TiN(100) (clean surface), reaction [CH3O3S]* + Ru(EtCp)2 → EtCp* + [CH3O3S]Ru(EtCp)* (Ru(EtCp)2 = bis(ethylcyclopentadienyl)ruthenium) at a full inhibitor layer of methanesulfonic acid (bound by MeSO3H → CH3SO3* + ½ H2; 5.6 per nm²), less one molecule per cell,, 1.78 nm² cell, gas at 10 Pa by transition-state theory on rev-vdW-DF2//r2SCAN+rVV10 (remark: not checked against measurements; a lower path may exist; from a constrained structure, not a true saddle; with estimated vibrations) → Arrhenius activation energy of the reaction from the adsorbed state (250 °C) 7.31 eV, log10 of the rate constant of the reaction from the adsorbed state in s⁻¹ (250 °C) -57.0, log10 of the reaction probability per collision (250 °C) -69.3
amorphous HfO2 with 6.7 OH/nm², functionalized by O-H* + MoOF4 → O-MoOF3* + HF, reaction MoOF3* + H2 → MoHOF2* + HF, 1.19 nm² cell by r2SCAN+rVV10 (remark: one patch of a glass that a learned potential made; the precursor's own reaction is doubtful) → length of the new Mo-H bond in the product 1.72 Å
clean Ru(0001), reaction Ru(tmm)(CO)3 → Ru(tmm)(CO)2* + CO* (Ru(tmm)(CO)3 = tricarbonyl(trimethylenemethane)ruthenium) at a full inhibitor layer of 1,3-diisopropylimidazol-2-ylidene (bound by IiPr → C9H15N2* + ½ H2; 1.9 per nm²), 1.57 nm² cell by optB88-vdW//r2SCAN+rVV10 (remark: not checked against measurements; a spectator ligand has slipped on or left its metal; the inhibitors move aside, over an unknown barrier) → reaction energy (from the separated reactants to the adsorbed products) 0.28 eV
W(110) surface covered by half a monolayer of oxygen on triply coordinated sites in a (2×1) pattern, reaction MoCl5 → MoCl4* + Cl* at a full inhibitor layer of butanethiol (bound by BuSH → C4H9S* + ½ H2; 5.3 per nm²), 1.70 nm² cell by r2SCAN+rVV10 (remark: an inhibitor lifts off the surface, over an unknown barrier; an unconfirmed saddle; includes a rearrangement of the surface; the inhibitors move aside, over an unknown barrier) → reacting Mo-Cl distance at the transition state 2.69 Å, reacting Cl-W distance at the transition state 3.27 Å, reacting Mo-O distance at the transition state 4.14 Å